Computed values

TiPt₂S₂Se₄ in #8, [100]–[010] shear strain: +4.5%; PET-MAD-S 1.6+D3(BJ) (machine-learned potential); E(ε) − E(0) 3.125 meV atom⁻¹; stress in shear 1.439 GPa
chalcopyrite ZnSnAs₂, (001) biaxial strain, ε = -1.5%; N12; E(ε) − E(0) 3.409 meV atom⁻¹; average of the two in-plane principal stresses (tension taken as positive) -1.410 GPa
InGa4P4Sb in Imm2, +2% biaxial strain in the (001) plane, other dimensions held; r2SCAN; E(ε) − E(0) 9.297 meV atom⁻¹; average of the two in-plane principal stresses (tension taken as positive) 3.162 GPa
YbNi₂Ge₂ in #139, uniaxial [001] strain of +1.5%; SevenNet-0 (machine-learned potential); E(ε) − E(0) 0.572 meV atom⁻¹; stress along the uniaxial loading direction (positive for tension) 0.768 GPa
Nb₂VN₃ in #8, uniaxial [100] strain of +2.4%; MACE-MPA-0 (machine-learned potential); E(ε) − E(0) 6.019 meV atom⁻¹; stress along the uniaxial loading direction (positive for tension) 7.834 GPa
LaYO3 in R-3, -0.75% biaxial strain in the (11-20) plane; PBEsol; E(ε) − E(0) 0.937 meV atom⁻¹; average of the two in-plane principal stresses (tension taken as positive) -1.290 GPa
MgRh₄CoGa₂ in #123, [001]–[110] shear strain: +3.6%; MACE-MPA-0 (machine-learned potential); E(ε) − E(0) 5.717 meV atom⁻¹; stress in shear 3.647 GPa
Hf₂SnS₅Se in #156, (0001) biaxial strain, ε = +3%; rev-vdW-DF2 (remark: doubtful: two programs disagree under rev-vdW-DF2); E(ε) − E(0) 18.24 meV atom⁻¹
Lu2Si2O7 in C2/m, +3.38% shear strain between [001] and [010]; PET-OMAD-S (machine-learned potential); E(ε) − E(0) 3.178 meV atom⁻¹; stress in shear 2.288 GPa
Rb₃NiO₂ in #136, uniaxial [110] strain of +1.5%; SevenNet-0 (machine-learned potential); E(ε) − E(0) 0.703 meV atom⁻¹; stress along the uniaxial loading direction (positive for tension) 0.577 GPa
C4H5BrClN3 in P-1, +3% biaxial strain in the (001) plane; r2SCAN+D3(BJ); E(ε) − E(0) 1.161 meV atom⁻¹; average of the two in-plane principal stresses (tension taken as positive) 0.468 GPa
AgPtCu₂ in #13, (001) biaxial strain, ε = +2%; EAM (force field); E(ε) − E(0) 7.166 meV atom⁻¹; average of the two in-plane principal stresses (tension taken as positive) 3.959 GPa
ordered KLi₂Sb₀.₅As₀.₅ in #25, (001) biaxial strain, ε_∥ = +2.25%, ε_⊥ = 0; MACE-MPA-0 (machine-learned potential); E(ε) − E(0) 4.711 meV atom⁻¹; average of the two in-plane principal stresses (tension taken as positive) 1.246 GPa
Fe6GaTl in P4/mmm, +0.75% biaxial strain in the (001) plane; CHGNet 0.3.0 (machine-learned potential) (remark: doubtful: it relaxed to a cell whose proportions differ from the given one's by over 8%); E(ε) − E(0) 0.275 meV atom⁻¹; average of the two in-plane principal stresses (tension taken as positive) 0.359 GPa
Fe₅CoNi in #8, (100) biaxial strain, ε = -3%; PET-OMat-S (machine-learned potential); E(ε) − E(0) 16.68 meV atom⁻¹; average of the two in-plane principal stresses (tension taken as positive) -7.415 GPa
C₁₂H₁₀Cl₂ZnN₂O₄ in #2, uniaxial [100] strain of -1.5%; r2SCAN+D3(BJ); E(ε) − E(0) 0.267 meV atom⁻¹; stress along the uniaxial loading direction (positive for tension) -0.545 GPa
ordered Ba₀.₅Sr₀.₅Co₂P₄ in #123, (001) biaxial strain, ε = +3%; LDA (remark: doubtful); E(ε) − E(0) 20.39 meV atom⁻¹
Sn₃Ge₂Si₇ in #156, (112̄0) biaxial strain, ε = +1%; MACE-MPA-0 (machine-learned potential); E(ε) − E(0) 1.911 meV atom⁻¹; average of the two in-plane principal stresses (tension taken as positive) 1.240 GPa
ordered Hg₀.₃₇₅Zn₀.₆₂₅S₀.₇₅Te₀.₂₅ in #156, uniaxial [0001] strain of +1%, laterally clamped; Stillinger-Weber (force field); E(ε) − E(0) 0.876 meV atom⁻¹; stress along the uniaxial loading direction (positive for tension) 1.159 GPa
CuScSeTe in #160, uniaxial [112̄0] strain of -1.5%; MACE-MPA-0 (machine-learned potential); E(ε) − E(0) 0.653 meV atom⁻¹; stress along the uniaxial loading direction (positive for tension) -0.502 GPa
Al₃BAs₃Sb in #38, uniaxial [001] strain of -3%; PBEsol; E(ε) − E(0) 5.057 meV atom⁻¹; stress along the uniaxial loading direction (positive for tension) -2.377 GPa
ordered In₀.₂₅Al₀.₇₅P₀.₇₅Sb₀.₂₅ in #25, uniaxial [001] strain of -1%; r2SCAN; E(ε) − E(0) 0.541 meV atom⁻¹; stress along the uniaxial loading direction (positive for tension) -0.719 GPa
Pb₂CdSnSe₂S₂ in #6, (100) biaxial strain, ε = -1.6%; r2SCAN; E(ε) − E(0) 3.279 meV atom⁻¹; average of the two in-plane principal stresses (tension taken as positive) -1.281 GPa
columbite-type SnO₂, (100) biaxial strain, ε_∥ = -4.5%, ε_⊥ = 0; PET-OMAD-S+D3(BJ) (machine-learned potential); E(ε) − E(0) 62.68 meV atom⁻¹; average of the two in-plane principal stresses (tension taken as positive) -20.40 GPa